Computed values

hexagonal Ir3LuB2 [P6/mmm], r2SCAN structure by r²SCAN + spin-orbit coupling => resistivity–mean free path product for transport along a, constant-λ approximation 26.9 ×10⁻¹⁶ Ω m², ρ₀λ product along c (constant mean free path approximation) 9.36 ×10⁻¹⁶ Ω m², ρ×λ figure of merit (constant mean free path, from the isotropic average of the conductivity tensor) 16.6 ×10⁻¹⁶ Ω m²
hcp Cd [P6_3/mmc], r2SCAN structure by PBEsol => resistivity–mean free path product for transport along a, constant-λ approximation 12.0 ×10⁻¹⁶ Ω m², ρ₀λ product along c (constant mean free path approximation) 12.0 ×10⁻¹⁶ Ω m², ρ×λ figure of merit (constant mean free path, from the isotropic average of the conductivity tensor) 12.0 ×10⁻¹⁶ Ω m²
cubic CaLi2 [Fd-3m], r2SCAN structure by LAK => ρ₀ × λ, isotropic constant electron mean free path 11.2 ×10⁻¹⁶ Ω m²
Cu5Sn2Te7 [C2], r2SCAN structure, axes b < c < a by r2SCAN (remark: without dispersion, so weakly bound layers or chains may lie too far apart) => ρ×λ figure of merit (constant mean free path, from the isotropic average of the conductivity tensor) 43.6 ×10⁻¹⁶ Ω m²
orthorhombic Cd3Y [Cmcm], r2SCAN structure, axes c < a < b by r2SCAN => resistivity–mean free path product for transport along a, constant-λ approximation 19.7 ×10⁻¹⁶ Ω m², (ρ₀λ)_b, constant mean free path 17.7 ×10⁻¹⁶ Ω m², ρ₀λ product along c (constant mean free path approximation) 11.9 ×10⁻¹⁶ Ω m², ρ×λ figure of merit (constant mean free path, from the isotropic average of the conductivity tensor) 15.7 ×10⁻¹⁶ Ω m²
cubic In2IrLi [Fm-3m] by RPBE (remark: not checked against measurements) => ρ₀ × λ, isotropic constant electron mean free path 10.1 ×10⁻¹⁶ Ω m²
monoclinic Re2BiO6 [C2/c], r2SCAN structure, axes b < c < a by r²SCAN + spin-orbit coupling => ρ×λ figure of merit (constant mean free path, from the isotropic average of the conductivity tensor) 32.7 ×10⁻¹⁶ Ω m²
CsCl-type ZnLa, r2SCAN structure by r2SCAN (remark: the lattice has imaginary phonons at 295 K in one or more functionals) => ρ₀ × λ, isotropic constant electron mean free path 12.1 ×10⁻¹⁶ Ω m²
Re3P4 [C2/m], r2SCAN structure, axes b < c < a by LAK => ρ×λ figure of merit (constant mean free path, from the isotropic average of the conductivity tensor) 19.3 ×10⁻¹⁶ Ω m²
fluorite-type LaH2 [Fm-3m], r2SCAN structure by r²SCAN + spin-orbit coupling => ρ₀ × λ, isotropic constant electron mean free path 17.4 ×10⁻¹⁶ Ω m²
B2 AlSc [Pm-3m] by r2SCAN (remark: not checked against measurements) => ρ₀ × λ, isotropic constant electron mean free path 19.7 ×10⁻¹⁶ Ω m²
C14 Laves phase Na2Cs [P6_3/mmc], r2SCAN structure by LAK => resistivity–mean free path product for transport along a, constant-λ approximation 35.2 ×10⁻¹⁶ Ω m², ρ₀λ product along c (constant mean free path approximation) 41.7 ×10⁻¹⁶ Ω m², ρ×λ figure of merit (constant mean free path, from the isotropic average of the conductivity tensor) 37.2 ×10⁻¹⁶ Ω m²
phi-In2Ag [I4/mcm] by r2SCAN (remark: not checked against measurements) => resistivity–mean free path product for transport along a, constant-λ approximation 9.54 ×10⁻¹⁶ Ω m², ρ₀λ product along c (constant mean free path approximation) 9.69 ×10⁻¹⁶ Ω m², direction-averaged ρ₀λ product (constant mean free path approximation) 9.59 ×10⁻¹⁶ Ω m²
tetragonal CoTa2 [I4/mcm], r2SCAN structure by LAK => resistivity–mean free path product for transport along a, constant-λ approximation 11.9 ×10⁻¹⁶ Ω m², ρ₀λ product along c (constant mean free path approximation) 12.6 ×10⁻¹⁶ Ω m², ρ×λ figure of merit (constant mean free path, from the isotropic average of the conductivity tensor) 12.1 ×10⁻¹⁶ Ω m²
orthorhombic RhZrP [Pnma], r2SCAN structure, axes b < a < c by LAK (remark: its Fermi surface is small, so slight doping could change this greatly) => resistivity–mean free path product for transport along a, constant-λ approximation 183 ×10⁻¹⁶ Ω m², (ρ₀λ)_b, constant mean free path 171 ×10⁻¹⁶ Ω m², ρ₀λ product along c (constant mean free path approximation) 161 ×10⁻¹⁶ Ω m², ρ×λ figure of merit (constant mean free path, from the isotropic average of the conductivity tensor) 171 ×10⁻¹⁶ Ω m²
tetragonal In4Sr [I4/mmm], r2SCAN structure by HSE06 => resistivity–mean free path product for transport along a, constant-λ approximation 22.3 ×10⁻¹⁶ Ω m², ρ₀λ product along c (constant mean free path approximation) 66.8 ×10⁻¹⁶ Ω m², ρ×λ figure of merit (constant mean free path, from the isotropic average of the conductivity tensor) 28.6 ×10⁻¹⁶ Ω m²
hexagonal SnPt2Y [P6_3/mmc], r2SCAN structure by r²SCAN + spin-orbit coupling => resistivity–mean free path product for transport along a, constant-λ approximation 12.7 ×10⁻¹⁶ Ω m², ρ₀λ product along c (constant mean free path approximation) 31.8 ×10⁻¹⁶ Ω m², ρ×λ figure of merit (constant mean free path, from the isotropic average of the conductivity tensor) 15.9 ×10⁻¹⁶ Ω m²
monoclinic Os4La7C9 [C2/m], r2SCAN structure, axes b < c < a by PBEsol => ρ×λ figure of merit (constant mean free path, from the isotropic average of the conductivity tensor) 50.5 ×10⁻¹⁶ Ω m²
orthorhombic Zr3As2 [Pnma], r2SCAN structure, axes b < c < a by HSE06 => resistivity–mean free path product for transport along a, constant-λ approximation 31.9 ×10⁻¹⁶ Ω m², (ρ₀λ)_b, constant mean free path 38.2 ×10⁻¹⁶ Ω m², ρ₀λ product along c (constant mean free path approximation) 28.2 ×10⁻¹⁶ Ω m², ρ×λ figure of merit (constant mean free path, from the isotropic average of the conductivity tensor) 32.3 ×10⁻¹⁶ Ω m²
rhombohedral Sn4AuNi2 [R-3m], r2SCAN structure by LAK => resistivity–mean free path product for transport along a, constant-λ approximation 11.3 ×10⁻¹⁶ Ω m², ρ₀λ product along c (constant mean free path approximation) 29.5 ×10⁻¹⁶ Ω m², ρ×λ figure of merit (constant mean free path, from the isotropic average of the conductivity tensor) 14.2 ×10⁻¹⁶ Ω m²
B19 AuCd [Pmma], r2SCAN structure, axes b < a < c by HSE06 => resistivity–mean free path product for transport along a, constant-λ approximation 9.03 ×10⁻¹⁶ Ω m², (ρ₀λ)_b, constant mean free path 9.43 ×10⁻¹⁶ Ω m², ρ₀λ product along c (constant mean free path approximation) 9.85 ×10⁻¹⁶ Ω m², ρ×λ figure of merit (constant mean free path, from the isotropic average of the conductivity tensor) 9.42 ×10⁻¹⁶ Ω m²
rhombohedral La2CCl [R-3m], r2SCAN structure by HSE06 => resistivity–mean free path product for transport along a, constant-λ approximation 15.7 ×10⁻¹⁶ Ω m², ρ₀λ product along c (constant mean free path approximation) 93.1 ×10⁻¹⁶ Ω m², ρ×λ figure of merit (constant mean free path, from the isotropic average of the conductivity tensor) 21.8 ×10⁻¹⁶ Ω m²
rock-salt LuTe, r2SCAN structure by LAK (remark: without dispersion, so weakly bound layers or chains may lie too far apart; the lattice has imaginary phonons at 295 K in one or more functionals) => ρ₀ × λ, isotropic constant electron mean free path 11.5 ×10⁻¹⁶ Ω m²
Chevrel-phase Mo6LaS8, r2SCAN structure by HSE06 => resistivity–mean free path product for transport along a, constant-λ approximation 92.8 ×10⁻¹⁶ Ω m², ρ₀λ product along c (constant mean free path approximation) 25.3 ×10⁻¹⁶ Ω m², ρ×λ figure of merit (constant mean free path, from the isotropic average of the conductivity tensor) 49.1 ×10⁻¹⁶ Ω m²